monoclinic PtAuTe<sub>4</sub>(40-1) slab (C2/m, no. 12) | r2SCAN+rVV10 | surface energy: 0.51 J/m2
Ba2PbTiO6 (Fm-3m), start: r²SCAN, carriers: electrons | G0W0@r2SCAN, with spin-orbit coupling where it matters, averaged at 300 K, over all directions | mean electron mass by G0W0: 0.39 mₑ